When an F atom (bonded to B) of intact adsorbed BF3 on aminated m-HfO$_{2}$(001) with 3.8 bridging NH$_{2}$/nm² and 3.8 bridging OH/nm² (adsorbed at an areal density of 0.95/nm²) is calculated with r2SCAN ΔSCF on r2SCAN+rVV10 geometries (remark: its lab check passed, but had no case like this; the surface is metastable, as it has a lower form), the F 1s binding energy (referenced to the vacuum level of the adsorbate-free surface, calibrated to one measured line) is 690.46 eV.

We ran DFT-r2SCAN on Ga at the Si position paired with S at the O position in alpha-quartz silicon(IV) oxide (charge +2, C1 symmetry, atom: the defect's S, with 1 O and 1 Si as neighbours) and found that its Einstein frequency along the stiffest axis (all other atoms fixed) is 539 cm-1, its single-atom vibrational frequency along the axis of intermediate stiffness with all other atoms frozen is 313 cm-1 and its lowest principal Einstein frequency of the atom with the rest of the lattice held fixed is 157 cm-1.

When a free-standing (0001) nanofilm (thickness 1.08 nm) of osmium (space group P6$_{3}$/mmc) (5 layers of atoms, upper face decorated with ordered nitrogen adatoms (7.7 nm⁻²), J ∥ [11$\bar{2}$0], T = 300 K) is calculated with PBEsol on rescaled r2SCAN geometries (remark: not checked against measurements), the ballistic conductance per unit width is 15.1 G₀/nm, the ballistic electrical conductance divided by cross-section area is 1.09 ×10¹⁵ S/m², the ratio of ballistic conductance per cross-sectional area to that of the bulk is 0.917, the σ/σ$_{bulk}$ in the constant relaxation time approximation with τ = τ$_{bulk}$ is 0.602 and the fraction of the adsorbate-free film's ballistic conductance along the same lattice direction is 0.683.

When Mo at the Ga position in zinc-blende gallium monoarsenide (space group F$\bar{4}$3m) (charge -1, atom: As with 1 Mo at 2.44 Å and 3 Ga at 2.45 Å, 2.4 Å from the defect) is calculated with HSE06 ΔSCF on r2SCAN geometries (remark: such values missed their lab check; one k-point can split like atoms by about 0.3 eV), the As 3d core-level binding energy shift from the defect-free crystal is -0.63 eV.

When cleavage fracture on a (111) plane decorated with Cr_Ir substitutional defects in iridium (space group Fm$\bar{3}$m) (Cr coverage 3.91 atoms nm⁻² or 1 per 4 primitive 1×1 cells, no net cell charge, cleavage through a 2.22 Å interlayer gap) is calculated with DFT-r2SCAN (remark: r2SCAN probably overstates the clean faces' magnetism), the decohesion energy without relaxation at a separation of 0.25 Å beyond the equilibrium interplanar spacing is 0.553 J/m2, the decohesion energy without relaxation at a separation of 0.45 Å beyond the equilibrium interplanar spacing is 1.361 J/m2, the decohesion energy without relaxation at a separation of 0.65 Å beyond the equilibrium interplanar spacing is 2.189 J/m2, the decohesion energy without relaxation at a separation of 0.9 Å beyond the equilibrium interplanar spacing is 3.082 J/m2, the decohesion energy without relaxation at a separation of 1.4 Å beyond the equilibrium interplanar spacing is 4.264 J/m2 and the decohesion energy without relaxation at a separation of 2.2 Å beyond the equilibrium interplanar spacing is 5.023 J/m2.

When vanadium at the Si position paired with interstitial H in 4H-carborundum (Si_h site, net magnetic moment 2 μB at q = 0 and 1 μB at q = -1, not the lowest-energy form but a metastable one at q = 0) is calculated with DFT-HSE06 (remark: a lower electronic state was found; other motions may carry the capture; the carrier moves to other atoms on the way, and a lower barrier may exist; one vibration describes it poorly; such barriers missed their lab check, and real ones can be far lower), the non-radiative hole-capture barrier by Marcus theory, starting from charge state -1 is 0.03 eV.

We ran optB88-vdW//rev-vdW-DF2 on the reaction CH3CH(CH3)OH* → CH3CH(CH3)O* + H* on Ru(0001) precovered with 1.3 dmpd per nm² (1.59 nm² cell, dmpd: 2,4-dimethylpentadienyl) (remark: the same calculation in rev-vdW-DF2 missed its lab check on clean surfaces' barriers; the clean surface's cell may differ in width) and found that its TS energy shift, covered minus clean surface, gas-referenced is -0.01 eV.

When the band of the antisymmetric Si-O stretch of O bonded to C and Si (mixed with the O-C stretch of CH3 bonded to O; one mode per cell) at the reacting site after the step Si-H* + Si(nPr)(OMe)3 → Si-Si(nPr)(OMe)2* + MeOH on Si(100)-(2×1), with one H on each dimer atom (1.2 nm² cell) is calculated with DFT-PBEsol (remark: not checked against measurements; the product may have lower forms; rough, from few k-points), the I$_{IR}$ per cell (in-plane, x + y) is 91 km/mol.

When one Ni adatom on graphene stretched biaxially by 3% is calculated with r2SCAN+rVV10 (remark: this method missed its lab check on barriers), the hopping diffusion barrier E$_{hop}$ along the lowest-barrier direction is 0.334 eV.

When gaseous HfOI (name: iodooxohafnium) is calculated with binary-encounter-Bethe (BEB) theory on G0W0 levels//ωB97X-D3(BJ) (remark: not checked against measurements), the total EI cross section (8 eV) is 0.0477 Å², the total EI cross section (10 eV) is 0.411 Å², the total EI cross section (12 eV) is 1.60 Å², the total EI cross section (15 eV) is 3.97 Å², the total EI cross section (20 eV) is 6.87 Å² and the total EI cross section (30 eV) is 10.1 Å².

When Mg at the Zn position paired with N at the O position in indium gallium zinc oxide (space group P2/m) (cation-ordered structure, O site coordinated by 2 Ga + 2 Zn, average distance 1.99 Å, total magnetic moment 2 μB for q = +3 and 1 μB for q = +2, metastable configuration for q = +3) is calculated with HISS (remark: one charge is never the lowest (negative U); the pair isn't bound at some charges; such values missed their lab check), the reorganisation energy λ for q = +3, starting at the q = +2 equilibrium geometry is 1.55 eV, the S$_{HR}$ in charge state +3, from the geometry of charge state +2 is 45, the effective mode energy in charge state +3, one-dimensional +3/+2 configuration coordinate is 31 meV, the reorganisation energy λ for q = +2, starting at the q = +3 equilibrium geometry is 1.70 eV, the S$_{HR}$ in charge state +2, from the geometry of charge state +3 is 47 and the effective mode energy in charge state +2, one-dimensional +3/+2 configuration coordinate is 33 meV.

When outward diffusion of O at the stepped Rh(211) surface (the most weakly bound atom of an adsorbed layer of 9.9 O atoms/nm² (7 per cell), with the others left on the surface, from its most stable site up to 2.15 Å deep to that on the surface) is calculated with BEEF-vdW on rescaled rev-vdW-DF2 geometries (remark: not checked against measurements; metastable, as a structure with another adatom moved lies lower; the saddle leads to a state with another adatom moved), the overall activation barrier E$_{a}$ (not ZPE-corrected) is 0.01 eV.

We ran HISS on Pt at the Zn position in wurtzite zinc monoxide (space group P6$_{3}$mc) (net magnetization 0 μB (q = 0), 1 μB (q = -1), metastable geometry for q = 0) (remark: such barriers missed their lab check, and real ones can be far lower) and found that its classical barrier for electron capture at charge state 0 (configuration-coordinate diagram) is 0.04 eV, its Marcus electron-capture barrier, q = 0 is 0.03 eV, its classical hole-capture energy barrier from the crossing of the configuration-coordinate curves, initial charge -1 is 1.29 eV and its non-radiative hole-capture barrier by Marcus theory, starting from charge state -1 is 0.75 eV.

When an ordered monolayer of the alkyne C10H18 (Ge-H* + R-C≡CH → Ge-CH=CHR*, R = octyl) on H-capped Ge(111) (every first-layer Ge bearing a single H) (grafting density 3.61 molecules/nm², 1 per simulation cell) is calculated with rev-vdW-DF2 (remark: this kind of calculation missed its lab check; such tilts were far too large), the chain tilt θ$_{t}$ away from the perpendicular to the surface is 52 deg.

When P at the Si position paired with Ti at the Hf position in zircon-type hafnium(IV) silicate (charge -2, spin 1/2, about C1 symmetry, nucleus: Hf with 8 O at 2.10 to 2.30 Å, 3.65 Å from the atom with the most spin) is calculated with DD-PBE0 on HSE06 geometries, the N↑ − N↓ in the atom's Voronoi cell is 0.003 electrons.

When a vacancy on the Al sublattice in zinc-blende aluminium arsenide (space group F$\bar{4}$3m) (net magnetization 2 μB (q = +1), 3 μB (q = 0), metastable geometry for q = +1) is calculated with HSE06 + one-dimensional multiphonon theory (remark: the same atoms are lower as another defect; may be a broken-symmetry spin state; the spin is unsure; such values missed their lab check badly, and real capture can be far faster), the direct multiphonon hole capture cross-section at room temperature, charge state 0 is 2.6e-15 cm², the direct multiphonon hole capture cross-section at 150 K, charge state 0 is 1.6e-15 cm², the direct multiphonon hole capture cross-section at 450 K, charge state 0 is 2.8e-15 cm², the hole trapping coefficient at room temperature via direct multiphonon emission, trap charge state 0 prior to capture is 3.1e-08 cm³/s and the thermal activation energy of σ$_{p}$ near 300 K, hole capture by the defect in charge state 0 is 0.01 eV.